Computed values

LAK run on Sr₄Al₃InSn₄ [P3m1] (remark: doubtful: it includes the strain energy of another functional's geometry) finished: energy of mixing from SrInSn and SrAlSn in the P63/mmc structure = 9.087 meV/atom
LAK run on Sr2AlInSn2 [P63mc] (remark: doubtful: it includes the strain energy of another functional's geometry) finished: energy of mixing from SrInSn and SrAlSn in the P63/mmc structure = 13.12 meV/atom